Calculated properties

compound	symmetry	case	method	remark	result
H₂* → 2 H* on CO-precovered Ir(111) (5.8 CO/nm²)	-	slab area 1.03 × 10⁻¹⁴ cm² per cell	optB88-vdW//rev-vdW-DF2	not checked against measurements	reaction energy (each species adsorbed separately) -0.66 eV
amorphous HfO2 with 6.7 OH per nm²	-	reaction [CH3O3S]* + HfCp(NMe2)3 → NMe2* + [CH3O3S]Hf(C5H5)(NMe2)2* (HfCp(NMe2)3 = (cyclopentadienyl)tris(dimethylamido)hafnium) at a full inhibitor layer of methanesulfonic acid (bound by MeSO3H + OH* → CH3SO3* + H2O; 4.2 per nm²), less one molecule per cell,, 1.19 nm² cell	HSE06-D3(BJ)//r²SCAN+rVV10	not checked against measurements; from a constrained structure, not a true saddle; one patch of a glass that a learned potential made; the reference layer relaxed to a lower form	transition-state energy (relative to the separated reactants) 0.75 eV; activation barrier (from the adsorbed state) 1.80 eV
Ru₂Si	#62	native ruthenium interstitial	r²SCAN	this method missed its lab check on diffusion in compounds; its lowest form is Ru on Si's site plus Si interstitial	migration barrier (along b) 1.02 eV; activation energy of diffusion, formation plus migration (along b, stoichiometric crystal at 300 °C) 4.56 eV; migration barrier counted from the lowest metastable state on its path (along b) 0.42 eV; migration barrier (along c) 1.02 eV; activation energy of diffusion, formation plus migration (along c, stoichiometric crystal at 300 °C) 4.56 eV; migration barrier counted from the lowest metastable state on its path (along c) 0.42 eV
Si2 adsorbed on Ru/Si-terminated CsCl-type RuSi(110)	-	-	optB88-vdW//rev-vdW-DF2	the same calculation in rev-vdW-DF2 missed its lab check	formation energy (against SiH4(g) and H2(g)) -0.19 eV